When Rb$_{2}$I$_{3}$BrF$_{2}$ (Cmcm, #63) (Amm2 order with 50% unlike pairs) is calculated with optB88-vdW, the harmonic average of the effective mass of holes over crystal directions is 1.398 m0. When OsAl2B2 (P4/mbm) is calculated with SevenNet-0 (machine-learned potential), the cell volume per atom is 10.4 Å3/atom. We ran PET-OMat-S (machine-learned potential) on Sc$_{2}$Hf$_{2}$Pd$_{9}$Pt$_{3}$ (C2/m, #12) and found that its cell volume per atom is 16.1 Å3/atom. When MnSi$_{6}$ (Cmcm, #63) is calculated with PET-OMat-S (machine-learned potential), the lowest optical phonon frequency at Γ (imaginary shown as negative) is -120.2 cm-1.